Calculated properties

SiO2 (amorphous, low density), one H2 molecule, at one cell's limiting aperture, a ring window of 10 Si and 10 O atoms, centered 2.84 Å from the closest atom of the undeformed glass, nearest contact H–O 2.56 Å / r2SCAN on r2SCAN+rVV10 geometries (remark: not checked against measurements; the glass is a bond-switching model; the top is approximate, as no saddle converged) / activation energy for permeation, from the gas phase to the top of the easiest path through the glass: 0.01 eV / percolation barrier for diffusion through the glass, measured from the deepest site: 0.02 eV